Relaxed structures from a DFT study of the reaction Rh(CH2CHCH2)(CO)2* → Rh(CO)2* + CH2CHCH2* on Rh(211) precovered with 1.9 CH2CHCH2 per nm²

They can include metastable forms and reference structures, such as a clean host or a free molecule. Learned potentials proposed many of the starting structures, and made any amorphous part.

A slab (C6H10Rh72), relaxed in rev-vdW-DF2 with the first 36 atoms held:
88
Lattice="10.4379 0 0 -2.0876 10.227 0 0 0 25" pbc="T T F"
Rh 9.394 0.852 6
Rh 7.307 2.557 6
Rh 5.219 4.261 6
Rh 3.131 5.966 6
Rh 1.044 7.67 6
Rh -1.044 9.375 6
Rh 3.479 0 6.778
Rh 1.392 1.704 6.778
Rh -0.696 3.409 6.778
Rh 7.654 5.114 6.778
Rh 5.567 6.818 6.778
Rh 3.479 8.523 6.778
Rh 5.915 0.852 7.556
Rh 3.827 2.557 7.556
Rh 1.74 4.261 7.556
Rh -0.348 5.966 7.556
Rh 8.002 7.67 7.556
Rh 5.915 9.375 7.556
Rh 0 0 8.334
Rh 8.35 1.704 8.334
Rh 6.263 3.409 8.334
Rh 4.175 5.114 8.334
Rh 2.088 6.818 8.334
Rh 0 8.523 8.334
Rh 2.436 0.852 9.112
Rh 0.348 2.557 9.112
Rh 8.698 4.261 9.112
Rh 6.611 5.966 9.112
Rh 4.523 7.67 9.112
Rh 2.436 9.375 9.112
Rh 6.959 0 9.89
Rh 4.871 1.704 9.89
Rh 2.783 3.409 9.89
Rh 0.696 5.114 9.89
Rh -1.392 6.818 9.89
Rh 6.959 8.523 9.89
Rh 5.214 4.254 10.649
Rh 3.126 5.957 10.648
Rh 9.385 0.845 10.654
Rh 7.299 2.546 10.654
Rh 1.031 7.66 10.654
Rh -1.058 9.37 10.655
Rh 1.37 1.688 11.433
Rh 9.74 3.38 11.437
Rh 7.641 5.09 11.402
Rh 5.551 6.795 11.398
Rh 3.454 8.501 11.397
Rh 1.365 10.217 11.412
Rh 5.91 0.857 12.169
Rh 3.808 2.553 12.174
Rh 1.729 4.255 12.192
Rh -0.35 5.975 12.179
Rh 8.012 7.657 12.201
Rh 5.914 9.368 12.181
Rh 8.325 1.709 13.026
Rh 6.257 3.415 13.043
Rh 4.166 5.112 13.036
Rh 2.082 6.812 13.032
Rh 0.007 8.527 13.01
Rh 8.334 10.207 12.986
Rh 8.68 4.272 13.695
Rh 6.582 5.949 13.694
Rh 4.498 7.655 13.691
Rh 2.427 9.375 13.69
Rh 2.43 0.848 13.796
Rh 0.306 2.534 13.888
Rh 4.874 1.673 14.414
Rh 2.815 3.417 14.414
Rh 6.878 8.471 14.41
Rh 4.83 10.182 14.411
Rh 0.661 5.124 14.458
Rh 9.02 6.84 14.485
H 10.125 0.311 15.533
C 0.425 1.113 15.701
C 1.813 0.703 15.82
C -0.068 2.399 16.013
H 0.469 7.983 16.085
H -0.127 9.872 16.061
H 9.298 2.527 16.194
C -0.055 7.044 16.288
H 2.439 1.363 16.437
C 0.789 5.873 16.408
H 0.587 3.077 16.566
H 1.856 6.079 16.566
C -1.441 7.099 16.601
H 8.56 8.066 16.871
H 0.393 5.077 17.054
H 8.516 6.232 17.067
